Compound	Symmetry	Case	Functional	Remark	Result
amorphous HfO2 with 6.7 F per nm²	-	surface F atom (bonded to Hf, and to Hf of the adsorbate; 2.1 Å below the adsorbate-free surface's top heavy atom; one of 2 alike) beside intact adsorbed HfCl4, coverage 0.84 per nm²	r2SCAN on r2SCAN+rVV10 geometries	one small patch, and a learned potential made the glass; the surface is metastable, as it has a lower form; a bond of the surface opens	F Bader charge (ground state) -0.77 e; Bader charge of F with the core hole (hole charge included) -0.03 e; initial-state F 1s CLS range over like atoms (max − min) 0.10 eV
tantalum(IV) carbide	Fm-3m, no. 225	vacancy-mediated migration of Os, replacing tantalum, with a tantalum-site vacancy as its partner	r²SCAN	-	Bader charge on Os at the saddle point 0.55 e; μ(Os) at the transition state 0 μB; V_rel (saddle point) 5.1 Å³; minimum Os-C distance at the transition state 2.01 Å
α-cristobalite SiO2(101) slab with single (Q3) silanols at a coverage of 4.9 nm⁻²	-	C atom (in C10H28GeO2SbSi2; bonded to 3 H and C; one of 2 alike) of the adsorbed product of the step O-Ge(OEt)3* + Sb(SiMe3)3 → O-Ge(OEt)2(Sb(SiMe3)2)* + SiMe3(OEt) (earlier: Ge(OEt)4 binds at O-H and loses OEt as EtOH), θ = 0.61 nm⁻²	r2SCAN ΔSCF on r2SCAN+rVV10 geometries	not checked against measurements; the product may have lower forms; less sure, as electrons probably drifted into a level that the hole pulls down	core-level C 1s binding-energy shift (relative to C bonded to 3 H and C in gaseous Ge(OEt)4) -0.12 eV; final-state (screening) part of the C 1s shift (relative to C bonded to 3 H and C in gaseous Ge(OEt)4) -0.77 eV
amorphous In-Zn oxide (In:Zn = 2:1)	-	Zn atom (neighbours O at 1.91, 1.92, 1.93 and 2.16 Å; nearest metal Zn at 2.71 Å; 2.91 Å from the defect) at an O vacancy (charge +2; the missing O was bonded to 3 In and 1 Zn; nearest metals In at 2.3 Å, In at 2.5 Å, In at 2.6 Å, In at 2.8 Å and Zn at 2.9 Å)	r²SCAN	such values missed their lab check; a learned potential made the glass; includes a lasting rearrangement of the glass	C_Q(⁶⁷Zn) 26.3 MHz; electric-field-gradient (EFG) asymmetry η 0.45